Computed values

orthorhombic Sr$_{2}$Rh$_{2}$Ru (space group Immm, No. 71) was studied in LDA, where its density of states within about 0.2 eV of the Fermi level equals 1.399 states/eV per atom, its spin polarisation near the Fermi level equals 3.12 % and its largest spin moment on one atom equals 0.230 μB.

rhombohedral AlSb (space group R$\bar{3}$m, No. 166) (at 6 GPa) was studied in LDA, where its density of states within about 0.2 eV of the Fermi level equals 0.478 states/eV per atom and its mean Fermi velocity equals 14.44 10⁵ m/s.

orthorhombic Ta$_{7}$In (space group Cmmm, No. 65) was studied in LAK, where its density of states within about 0.2 eV of the Fermi level equals 0.745 states/eV per atom.

Within LDA, hexagonal ZrO (+1% biaxial strain in the (0001) plane) is found to have a density of states within about 0.2 eV of the Fermi level of 0.073 states/eV per atom.

monoclinic Mo$_{2}$As$_{3}$ (space group C2/m, No. 12) (+1.6% biaxial strain in the (001) plane) was studied in r2SCAN, where its density of states within about 0.2 eV of the Fermi level equals 0.392 states/eV per atom, its energy relative to the unstrained cell equals 6.613 meV/atom and its mean in-plane stress, positive in tension equals 3.598 GPa.

rhombohedral TaS$_{2}$ (space group R$\bar{3}$m, No. 166) was studied in r²SCAN+D3(BJ), where its density of states within about 0.2 eV of the Fermi level equals 0.508 states/eV per atom, its shear modulus (Hill average) equals 30.77 GPa, its Young's modulus (Hill average) equals 76.53 GPa, its elastic constant C11 equals 177.9 GPa, its elastic constant C12 equals 40.58 GPa and its elastic constant C13 equals 11.09 GPa.

Within HSE06, rhombohedral CaNi$_{4}$Sb$_{2}$ (space group R$\bar{3}$m, No. 166) is found to have a density of states within about 0.2 eV of the Fermi level of 0.387 states/eV per atom.

Within LDA, rhombohedral Ga$_{2}$Al$_{2}$N$_{3}$P (space group R3m, No. 160) (+1% biaxial strain in the (0001) plane, other dimensions held) is found to have a density of states within about 0.2 eV of the Fermi level of 0.079 states/eV per atom.